Calculations on an O atom (bonded to 1 In and 2 Ga; 2.66 Å from the defect) at an O vacancy (charge 0; the missing O was bonded to 4 Ga; nearest metals Ga at 1.3 Å, Ga at 1.6 Å, Ga at 2.3 Å, Ga at 2.3 Å and Ga at 3.4 Å) in amorphous In-Ga oxide (In:Ga = 1:5) with r²SCAN (remark: such values missed their lab check; a learned potential made the glass) yield a C_Q(¹⁷O) of -4.89 MHz and an asymmetry η_Q of the quadrupole coupling tensor of 0.80.
With r2SCAN+rVV10, we obtain for a surface Zr atom (bonded to 6 O, and to Cl of the adsorbate; 1.7 Å below the adsorbate-free surface's top heavy atom) beside reacted Cl2 (split into Cl (on Zr) and ClHO (with OH from the slab, on Zr)) on hydroxylated monoclinic ZrO2(-111), with 4.5 bridging OH per nm² (coverage 0.75 per nm²) (remark: other products may be lower) a shortest Zr–O bond length of 2.05 Å, a distance from Zr to its farthest bonded O neighbor of 2.26 Å and a d(Zr–Cl_ads) of 2.58 Å.
Calculations on the reaction N-H* + Mo(NtBu)2(NMe2)2 → N-Mo(NtBu)2(NMe2)* + HNMe2 (Mo(NtBu)2(NMe2)2 = bis(tert-butylimido)bis(dimethylamido)molybdenum) on NH2/NH3-terminated AlN(0001), with NH2 on 3/4 and NH3 on 1/4 of the topmost Al atoms (slab cell with a surface area of 1.00 nm²) with optB88-vdW//r2SCAN+rVV10 (remark: not checked against measurements; the polar slab has an unscreened field) yield an energy of the separated products relative to the separated reactants of -0.76 eV.
With HSE06 ΔSCF on r2SCAN+rVV10 geometries, we obtain for a Sn atom (bonded to 4 O) of gaseous tetrakis(tert-butoxo)tin (Sn(OtBu)4) (isolated molecule) a core-level Sn 3d5/2 binding-energy shift (relative to Sn bonded to 4 C in gaseous SnMe4) of 1.09 eV.
Calculations on Al at the Σ7 (321)/[-111] symmetric tilt GB in bcc Mo (Γ = 1/0.93 atoms/nm²) with r²SCAN (remark: this method missed its lab check) yield a segregation energy at the most stable site, relative to a substitutional site in bulk Mo (negative = favorable segregation) of -0.41 eV.
With HSE06, we obtain for interstitial Ru in bixbyite In2O3 [Ia-3] (with the pure elements as reservoirs) (remark: a lower state may be missing; an unsure finite-size correction; a hybrid suits this metal reservoir poorly; not checked against measurements) an E_f(q = +5, E_F = E_VBM) of -3.94 eV.
Calculations on V_O–Mg_Si in α-quartz SiO2 (lowest-energy structure taken separately for each charge) with DD-r2SCAN (remark: its two charges lie on unlike sites or axes; not checked against measurements) yield a transition level ε(0/1-) measured from the VBM of 6.62 eV, a pressure coefficient of ε(0/-1) − E_V of 61 meV/GPa and a shift per unit pressure of the (0/-1) trap depth measured from the conduction band edge, E_C − E_T of 68 meV/GPa.
Calculations on the L12 Al3Sc(111) / 7 atomic planes of N-terminated rock-salt TaN(111) / L12 Al3Sc(111) junction (layers given from bottom to top, coincidence supercell of 4:13:4 surface cells, strain ≤ 2.1%, close-packed directions rotated by 14° then 14° from one crystal to the next, both leads in the same orientation) with LAK + Landauer transport (remark: the same calculation in r2SCAN missed its lab check on sharp joins of pure metals; an idealized interface) yield a RA of 11.9 fΩ m², a 1 − T̄ (T̄ = mean electron transmission probability) of 86.5 % and a Landauer G/A of 0.07269 ×10¹⁵ S/m².